DFT results

At the a dielectric-dependent hybrid+SOC level, AgTaO3/La0.5Y0.5Al0.5Sc0.5O3 on AgTaO3(001) shows a hole barrier from AgTaO3 into La0.5Y0.5Al0.5Sc0.5O3 of 0.688 eV, a calculated band gap E_g of AgTaO3 of 3.324 eV and a calculated band gap E_g of La0.5Y0.5Al0.5Sc0.5O3 of 6.624 eV.

At the a dielectric-dependent hybrid+SOC level, the Bi0.5La0.5InO3–Pb0.5Ba0.5ZrO3 heterointerface (substrate: Pb0.5Ba0.5ZrO3(001)) shows a hole barrier from Bi0.5La0.5InO3 into Pb0.5Ba0.5ZrO3 of 0.202 eV, a calculated band gap E_g of Bi0.5La0.5InO3 of 3.952 eV and a calculated band gap E_g of Pb0.5Ba0.5ZrO3 of 4.388 eV.